We ran DFT (LDA) on MgCrCl6 (R-3) and found that its density of states within about 0.2 eV of the Fermi energy is 0.543 states/eV per atom, its electron spin polarization in an energy window around EF is 99.97 % and its maximum spin magnetic moment on a single atom is 2.089 μB.
When ordered NaTa0.75Nb0.25O3 (Im-3m) is calculated with SevenNet-0 (machine-learned potential), the formation energy from the elements is -2.61 eV per atom.